DFT results

1. bare rutile TiO2(110), ordered monolayer of the phosphonic acid C11H26NO3P (R-PO(OH)2 → RPO3H* + H*, R = 11-aminoundecyl, H* on a surface anion): BEEF-vdW on rev-vdW-DF2 geometries (remark: not checked against measurements; sensitive to the slab's thickness; a small difference, which magnifies errors; at one density or more, not every molecule is bonded to the surface; at one density or more, protons moved, so the layer isn't quite the equation's product) reaction energy per additional molecule as coverage goes from 3.49 to 5.23 nm⁻² (negative if favourable) -0.8 eV
2. unmodified rhenium (0001), ordered monolayer of the amine C8H19N (R-NH2 → RNH2*, R = octyl): BEEF-vdW on rev-vdW-DF2 geometries (remark: not checked against measurements; a small difference, which magnifies errors) reaction energy per additional molecule as coverage goes from 3.81 to 4.36 nm⁻² (negative if favourable) -0.2 eV, reaction energy per additional molecule as coverage goes from 4.36 to 5.08 nm⁻² (negative if favourable) -0.5 eV
3. unmodified platinum (111), ordered monolayer of the carboxylic acid C9H18O2 (R-COOH → RCOO* + ½ H2, R = octyl): rev-vdW-DF2 (remark: not checked against measurements; a small difference, which magnifies errors) reaction energy per additional molecule as coverage goes from 3.75 to 4.28 nm⁻² (negative if favourable) -1.0 eV, reaction energy per additional molecule as coverage goes from 4.28 to 5.00 nm⁻² (negative if favourable) -0.8 eV
4. unmodified tungsten (110), ordered monolayer of the thiol C7H8S (R-SH → RS* + ½ H2, R = benzyl): BEEF-vdW on rev-vdW-DF2 geometries (remark: not checked against measurements; a small difference, which magnifies errors) reaction energy per additional molecule as coverage goes from 3.54 to 4.04 nm⁻² (negative if favourable) 0.3 eV, reaction energy per additional molecule as coverage goes from 4.04 to 4.72 nm⁻² (negative if favourable) -3.7 eV
5. Si(111), with one OH on each top Si atom, ordered monolayer of the aminosilane C22H49NSi (O-H* + R-SiMe2(NMe2) → O-SiMe2R* + HNMe2, R = octadecyl): BEEF-vdW on rev-vdW-DF2 geometries (remark: not checked against measurements; a small difference, which magnifies errors) reaction energy per additional molecule as coverage goes from 2.23 to 2.61 nm⁻² (negative if favourable) -1.4 eV, reaction energy per additional molecule as coverage goes from 2.61 to 3.13 nm⁻² (negative if favourable) 1.3 eV
6. bare RuAl(110) surface, ordered monolayer of the carboxylic acid C13H26O2 (R-COOH → RCOO* + ½ H2, R = dodecyl): rev-vdW-DF2 (remark: not checked against measurements; r2SCAN+rVV10's magnetism here may be an artefact; a small difference, which magnifies errors) reaction energy per additional molecule as coverage goes from 3.19 to 3.99 nm⁻² (negative if favourable) -2.5 eV, reaction energy per additional molecule as coverage goes from 3.99 to 5.32 nm⁻² (negative if favourable) -2.4 eV
7. bare TiC(100), ordered monolayer of the amine C8H19N (R-NH2 → RNH2*, R = octyl): r2SCAN+rVV10 on rev-vdW-DF2 geometries (remark: not checked against measurements; a small difference, which magnifies errors) reaction energy per additional molecule as coverage goes from 3.57 to 4.29 nm⁻² (negative if favourable) -1.0 eV, reaction energy per additional molecule as coverage goes from 4.29 to 5.36 nm⁻² (negative if favourable) -1.3 eV
8. bare tetragonal SrTiO3(001), SrO-ended, ordered monolayer of the amine C8H19N (R-NH2 → RNH2*, R = octyl): r2SCAN+rVV10 on rev-vdW-DF2 geometries (remark: not checked against measurements; a small difference, which magnifies errors) reaction energy per additional molecule as coverage goes from 3.30 to 4.95 nm⁻² (negative if favourable) -1.4 eV
9. bare Co(0001), ordered monolayer of the carboxylic acid C13H10O2 (R-COOH → RCOO* + ½ H2, R = biphenyl-4-yl): optB88-vdW on rev-vdW-DF2 geometries (remark: not checked against measurements; a small difference, which magnifies errors) reaction energy per additional molecule as coverage goes from 3.17 to 3.81 nm⁻² (negative if favourable) -2.7 eV, reaction energy per additional molecule as coverage goes from 3.81 to 4.76 nm⁻² (negative if favourable) -2.4 eV
10. ZrO2(-111) (monoclinic, clean surface), ordered monolayer of the phosphonic acid C6H2F5O3P (R-PO(OH)2 → RPO3H* + H*, R = pentafluorophenyl, H* on a surface anion): BEEF-vdW on rev-vdW-DF2 geometries (remark: not checked against measurements; a small difference, which magnifies errors; at one density or more, protons moved, so the layer isn't quite the equation's product) reaction energy per additional molecule as coverage goes from 2.25 to 3.38 nm⁻² (negative if favourable) -2.2 eV
11. bare NiAl(110) surface, ordered monolayer of the alkyne C20H38 (R-C≡CH → RCC* + ½ H2, R = octadecyl): rev-vdW-DF2 (remark: not checked against measurements; a small difference, which magnifies errors) reaction energy per additional molecule as coverage goes from 3.46 to 4.33 nm⁻² (negative if favourable) -3.3 eV
12. bare Cu(110), ordered monolayer of the phosphonic acid C8H19O3P (R-PO(OH)2 → RPO3H* + ½ H2, R = octyl): optB88-vdW on rev-vdW-DF2 geometries (remark: not checked against measurements; a thicker slab binds a little more weakly; a small difference, which magnifies errors) reaction energy per additional molecule as coverage goes from 3.19 to 3.72 nm⁻² (negative if favourable) -4.1 eV, reaction energy per additional molecule as coverage goes from 3.72 to 4.46 nm⁻² (negative if favourable) -3.4 eV
13. bare RuO2(110) surface, ordered monolayer of the thiol C8H18S (R-SH → RS* + H*, R = octyl, H* on a surface anion): optB88-vdW on rev-vdW-DF2 geometries (remark: not checked against measurements; r2SCAN+rVV10's magnetism here may be an artefact; a small difference, which magnifies errors; at one density or more, a packing that reacted further is lower, so the layer may not last; at one density or more, without spin, though the layer may be magnetic) reaction energy per additional molecule as coverage goes from 3.40 to 5.10 nm⁻² (negative if favourable) -2.1 eV
14. clean (0001) facet of α-phase Al2O3, ordered monolayer of the carboxylic acid C7HF5O2 (R-COOH → RCOO* + H*, R = pentafluorophenyl, H* on a surface anion): BEEF-vdW on rev-vdW-DF2 geometries (remark: not checked against measurements; a small difference, which magnifies errors) reaction energy per additional molecule as coverage goes from 2.56 to 3.41 nm⁻² (negative if favourable) -3.1 eV
15. unmodified titanium (0001), ordered monolayer of the thiol C6H6S (R-SH → RS* + ½ H2, R = phenyl): BEEF-vdW on rev-vdW-DF2 geometries (remark: not checked against measurements; r2SCAN+rVV10's magnetism here may be an artefact; a small difference, which magnifies errors; at one density or more, a ring has leant over, and binds through its carbons; at one density or more, a packing with broken molecules is lower, so the layer may not last; at one density or more, without spin, though the layer may be magnetic) reaction energy per additional molecule as coverage goes from 3.37 to 3.85 nm⁻² (negative if favourable) -6.7 eV
16. unmodified rhodium (111), ordered monolayer of the amine C4H11N (R-NH2 → RNH2*, R = butyl): r2SCAN+rVV10 on rev-vdW-DF2 geometries (remark: not checked against measurements; a small difference, which magnifies errors) reaction energy per additional molecule as coverage goes from 4.02 to 4.60 nm⁻² (negative if favourable) -0.6 eV, reaction energy per additional molecule as coverage goes from 4.60 to 5.36 nm⁻² (negative if favourable) -1.0 eV
17. clean rutile SnO2(110) slab, ordered monolayer of the sulfonic acid C8H18O3S (R-SO3H → RSO3* + H*, R = octyl, H* on a surface anion): BEEF-vdW on rev-vdW-DF2 geometries (remark: not checked against measurements; sensitive to the slab's thickness; a small difference, which magnifies errors) reaction energy per additional molecule as coverage goes from 2.33 to 3.11 nm⁻² (negative if favourable) -1.5 eV
18. bare AlN(10-10) surface, ordered monolayer of the phosphonic acid C6H2F5O3P (R-PO(OH)2 → RPO3H* + H*, R = pentafluorophenyl, H* on a surface anion): optB88-vdW on rev-vdW-DF2 geometries (remark: not checked against measurements; a small difference, which magnifies errors; at one density or more, protons moved, so the layer isn't quite the equation's product; at one density or more, the molecules pull a cation off the surface, and may etch it) reaction energy per additional molecule as coverage goes from 3.24 to 4.32 nm⁻² (negative if favourable) -2.9 eV
19. bare GaN(10-10), ordered monolayer of the amine C12H27N (R-NH2 → RNH2*, R = dodecyl): r2SCAN+rVV10 on rev-vdW-DF2 geometries (remark: not checked against measurements; a small difference, which magnifies errors; at one density or more, protons moved, so the layer isn't quite the equation's product) reaction energy per additional molecule as coverage goes from 2.43 to 3.04 nm⁻² (negative if favourable) -4.1 eV, reaction energy per additional molecule as coverage goes from 3.04 to 4.06 nm⁻² (negative if favourable) -2.4 eV
20. unmodified aluminum (111), ordered monolayer of the thiol C7H8S (R-SH → RS* + ½ H2, R = benzyl): BEEF-vdW on rev-vdW-DF2 geometries (remark: not checked against measurements; a thicker slab binds a little more weakly; a small difference, which magnifies errors) reaction energy per additional molecule as coverage goes from 3.63 to 4.15 nm⁻² (negative if favourable) -1.2 eV, reaction energy per additional molecule as coverage goes from 4.15 to 4.84 nm⁻² (negative if favourable) -0.5 eV
21. unmodified silver (111), ordered monolayer of the carboxylic acid C13H10O2 (R-COOH → RCOO* + ½ H2, R = biphenyl-4-yl): rev-vdW-DF2 (remark: not checked against measurements; a small difference, which magnifies errors) reaction energy per additional molecule as coverage goes from 3.47 to 3.97 nm⁻² (negative if favourable) -1.3 eV, reaction energy per additional molecule as coverage goes from 3.97 to 4.63 nm⁻² (negative if favourable) -1.8 eV